DFT results

Crystal  System  Theory  Remark  Activation barrier in the forward direction [eV]
C DB backed by three Si atoms near the interface of SiO2 with the polar faces of 4H-SiC, interface model 4  0.8 Å into the 4H-SiC from interface 2, the C face, (000-1), of 4H-SiC against SiO2, total charge 0, reaction: C• + H2 → C-H + H  LC-ωPBE  one path at one site in one model; the reactants have a lower arrangement; the same calculation in HSE06 missed its lab check  0.22